copper oxide (CuO) in No. 131, (101) surface plane, 5.1 Å slab
functional: PBE
⟨d_NN⟩: 1.859 angstrom
separation of the film's two opposite outermost atomic planes: 3.596 angstrom
smallest interatomic separation: 1.834 angstrom

MgZnSSe in P3m1, (11-20) surface, 7.9 Å film
functional: PBEsol
⟨d_NN⟩: 2.357 angstrom
separation of the film's two opposite outermost atomic planes: 6.709 angstrom
smallest interatomic separation: 2.262 angstrom

MnP-type CrP(001), 5.9 Å slab
functional: PBE
remark: doubtful
⟨d_NN⟩: 2.287 angstrom
separation of the film's two opposite outermost atomic planes: 5.074 angstrom
smallest interatomic separation: 2.272 angstrom

manganese bismuth telluride (MnBi2Te4) in No. 166, two-dimensional crystal, 1 monolayer
functional: PBE+D3(BJ)
⟨d_NN⟩: 2.967 angstrom
vertical distance between the top and bottom atoms: 10.85 angstrom
cell parameter a: 4.260 angstrom

Ti2Te2P in R-3m, sheet, 3 layers
functional: r2SCAN+D3(BJ)
⟨d_NN⟩: 2.592 angstrom
vertical distance between the top and bottom atoms: 25.60 angstrom
average spacing between adjacent layers: 9.662 angstrom

In2GaSb2Bi(010) in No. 44, 6.9 Å slab
functional: PBEsol
⟨d_NN⟩: 2.766 angstrom
separation of the film's two opposite outermost atomic planes: 5.223 angstrom
smallest interatomic separation: 2.697 angstrom

Fe2Ni3 intermetallic, film with its surfaces parallel to the (100) planes, slab thickness ca. 7 Å, Miller indices {211} in the underlying cubic lattice, Mn substitution at the outermost Fe positions
functional: PBEsol
⟨d_NN⟩: 2.411 angstrom
vertical distance between the top and bottom atoms: 6.266 angstrom
nearest-neighbour distance from a substitution site to the rest of the slab: 2.414 angstrom

CdCl2-type CdBr2, two-dimensional crystal, 1 monolayer
functional: r2SCAN+D3(BJ)
⟨d_NN⟩: 2.787 angstrom
vertical distance between the top and bottom atoms: 3.143 angstrom
cell parameter a: 3.986 angstrom

yttrium scandium indium nitride (YSc3InN5) in No. 44, (010) surface plane, 4.6 Å slab
functional: PBEsol
⟨d_NN⟩: 2.176 angstrom
separation of the film's two opposite outermost atomic planes: 2.726 angstrom
smallest interatomic separation: 2.084 angstrom

titanium molybdenum silicide (TiMo2Si6) in No. 21, (001) surface plane, 6.5 Å slab
functional: PBE
⟨d_NN⟩: 2.521 angstrom
separation of the film's two opposite outermost atomic planes: 4.439 angstrom
smallest interatomic separation: 2.461 angstrom

NbMn in Cmmm, (010) surface, 4.5 Å film
functional: PBE
⟨d_NN⟩: 2.488 angstrom
separation of the film's two opposite outermost atomic planes: 2.459 angstrom
smallest interatomic separation: 2.364 angstrom

iron boride (FeB) in No. 62, (001) surface plane, 4.0 Å slab
functional: PBEsol
⟨d_NN⟩: 1.862 angstrom
separation of the film's two opposite outermost atomic planes: 2.856 angstrom
smallest interatomic separation: 1.678 angstrom

rutile SnO2(100) in No. 136, 9.7 Å slab
functional: PBE
⟨d_NN⟩: 2.051 angstrom
separation of the film's two opposite outermost atomic planes: 9.384 angstrom
smallest interatomic separation: 2.021 angstrom

Zn2AsI in P3m1, (11-20) surface, 8.3 Å film
functional: PBEsol
⟨d_NN⟩: 2.442 angstrom
separation of the film's two opposite outermost atomic planes: 7.005 angstrom
smallest interatomic separation: 2.326 angstrom

IrCoNiCu intermetallic in No. 25, (110) surface plane, 4.2 Å slab
functional: PBE
⟨d_NN⟩: 2.487 angstrom
separation of the film's two opposite outermost atomic planes: 2.326 angstrom
smallest interatomic separation: 2.439 angstrom

cesium iodide (CsI) in No. 225, (001) surface plane, 15.3 Å slab
functional: PBEsol
⟨d_NN⟩: 3.791 angstrom
separation of the film's two opposite outermost atomic planes: 11.45 angstrom
smallest interatomic separation: 3.776 angstrom

Co, (001) film, about 12 Å thick, with Cu for the outermost Co
functional: PBE
⟨d_NN⟩: 2.483 angstrom
vertical distance between the top and bottom atoms: 10.69 angstrom
nearest-neighbour distance from a substitution site to the rest of the slab: 2.538 angstrom

FePd intermetallic in No. 166, (11-20) surface plane, 8.0 Å slab
functional: PBEsol
⟨d_NN⟩: 2.532 angstrom
separation of the film's two opposite outermost atomic planes: 6.710 angstrom
smallest interatomic separation: 2.419 angstrom

Sc2V intermetallic in No. 187, (11-20) surface plane, 9.4 Å slab
functional: PBEsol
⟨d_NN⟩: 2.773 angstrom
separation of the film's two opposite outermost atomic planes: 7.332 angstrom
smallest interatomic separation: 2.692 angstrom

PtNi3 intermetallic in No. 12, (001) surface plane, 8.5 Å slab
functional: PBE
⟨d_NN⟩: 2.527 angstrom
separation of the film's two opposite outermost atomic planes: 6.431 angstrom
smallest interatomic separation: 2.501 angstrom

zirconium titanium nitride (ZrTiN2) in No. 123, (110) surface plane, 4.4 Å slab
functional: PBEsol
⟨d_NN⟩: 2.102 angstrom
separation of the film's two opposite outermost atomic planes: 2.237 angstrom
smallest interatomic separation: 2.052 angstrom

platinum nickel silicide (PtNiSi2) in No. 31, (010) surface plane, 10.8 Å slab
functional: PBE
⟨d_NN⟩: 2.348 angstrom
separation of the film's two opposite outermost atomic planes: 9.716 angstrom
smallest interatomic separation: 2.297 angstrom

B1 HfN(001), 6.7 Å slab
functional: PBEsol
⟨d_NN⟩: 2.185 angstrom
separation of the film's two opposite outermost atomic planes: 4.665 angstrom
smallest interatomic separation: 2.119 angstrom

WMo2Si6 in C222, (001) surface, 13.2 Å film
functional: PBEsol
⟨d_NN⟩: 2.506 angstrom
separation of the film's two opposite outermost atomic planes: 11.04 angstrom
smallest interatomic separation: 2.430 angstrom

CdSnAs2 in R-3m, (11-20) surface, 4.0 Å film
functional: r²SCAN
⟨d_NN⟩: 2.528 angstrom
separation of the film's two opposite outermost atomic planes: 3.406 angstrom
smallest interatomic separation: 2.493 angstrom

Sn2PtS3Se3 in Cm, sheet, 2 layers
functional: rVV10
⟨d_NN⟩: 2.570 angstrom
vertical distance between the top and bottom atoms: 9.061 angstrom
average spacing between adjacent layers: 5.793 angstrom

InGaAsSb in R3m, (11-20) surface, 4.3 Å film
functional: PBEsol
⟨d_NN⟩: 2.525 angstrom
separation of the film's two opposite outermost atomic planes: 3.154 angstrom
smallest interatomic separation: 2.406 angstrom

WC-type NbN in P-6m2, (11-20) surface, 8.8 Å film
functional: PBEsol
⟨d_NN⟩: 2.141 angstrom
separation of the film's two opposite outermost atomic planes: 7.148 angstrom
smallest interatomic separation: 2.045 angstrom

delta-TiN(001), 14.9 Å slab
functional: PBE
⟨d_NN⟩: 2.089 angstrom
separation of the film's two opposite outermost atomic planes: 12.88 angstrom
smallest interatomic separation: 2.002 angstrom

TaMoN in P4/nmm, (100) surface, 6.2 Å film
functional: PBE
⟨d_NN⟩: 2.102 angstrom
separation of the film's two opposite outermost atomic planes: 4.648 angstrom
smallest interatomic separation: 2.009 angstrom

rocksalt GaN(001) in No. 225, 8.5 Å slab
functional: PBE
⟨d_NN⟩: 2.109 angstrom
separation of the film's two opposite outermost atomic planes: 6.421 angstrom
smallest interatomic separation: 2.090 angstrom

HgZnSeTe(11-20) in No. 156, 6.5 Å slab
functional: r²SCAN
⟨d_NN⟩: 2.507 angstrom
separation of the film's two opposite outermost atomic planes: 4.640 angstrom
smallest interatomic separation: 2.377 angstrom